Calculated properties

## trigonal CN3Nb2Ta2(11-20) surface (P-3m1, no. 164), 6.1 Å film
optB88-vdW results
remark: doubtful: it includes the strain energy of another functional's geometry
surface formation energy: 2.75 J/m^2

## In2Al2PSb3 (Cm), (010) surface, 8.7 Å film
PET-MAD-S 1.6 (machine-learned potential) results
surface formation energy: 0.56 J/m^2

## tetragonal Al5Ir4Nb(110) surface (P4/mmm, no. 123), 8.4 Å film
optB88-vdW results
remark: doubtful: it includes the strain energy of another functional's geometry
surface formation energy: 1.97 J/m^2

## Li3CuCl4 (R3m), (11-20) surface, 3.8 Å film
r2SCAN+D3(BJ) results
surface formation energy: 0.32 J/m^2

## CuGa2AsTe2 (I-4m2), (100) surface, 4.2 Å film
MS0 results
remark: doubtful: it includes the strain energy of another functional's geometry
surface formation energy: 0.41 J/m^2

## tetragonal NbRh3Ti2(110) surface (P4/mmm, no. 123), 8.2 Å film
optB88-vdW results
remark: doubtful: it includes the strain energy of another functional's geometry
surface formation energy: 2.11 J/m^2

## Fe3N2 (Pnma), (001) surface, 11.0 Å film
DFT-PBEsol results
surface formation energy: 2.11 J/m^2

## CrAs2 (C2/m), (100) surface, 3.8 Å film
DFT-PBEsol results
surface formation energy: 1.02 J/m^2